{"compound": "CN3Nb2Ti2", "space_group": "No. 12", "method": "DFT (PBEsol)", "remark": "without LO-TO splitting", "top optical phonon [cm-1]": 732}